Computed values

Crystal & Method & Shortest Ta-N distance (adsorbate Ta, surface N) [Å] & Shortest Ta(adsorbate)–Ta(surface) bond length [Å] & Shortest N-Ta distance (adsorbate N, surface Ta) [Å] & max. Ta-N bond length (adsorbate) [Å] & max. C-N bond length (adsorbate) [Å] \\
\hline
Ta(HN(CH3)2)(N(CH3)2)2(NH2) adsorbed on N-terminated ε-TaN(10-11) & rev-vdW-DF2 & 2.32 & 2.85 & 2.20 & 2.39 & 1.49 \\